DFT results

crystal	symmetry	system	functional	remark	result
AlTa2C	P63/mmc	Pt replacing Ta (PtTa)	r2SCAN	-	local magnetic moment on Pt 0 Bohr magnetons; relaxation volume ΔV_rel 2.0 Å^3; minimum Pt-Al distance 2.44 Å; minimum Pt-C distance 2.72 Å; minimum Pt-Ta distance 3.12 Å
Al3Ta	I4/mmm	D022 structure, in biaxial tension in (100), equal strains in the plane, free along its normal	r2SCAN	past the first instability in r2SCAN	ε⊥ at biaxial strain ε∥ = 9% -6.4 %; ε⊥ at biaxial strain ε∥ = 10% -7.5 %; ε⊥ at biaxial strain ε∥ = 11% -9.0 %; ε⊥ at biaxial strain ε∥ = 12% -11.7 %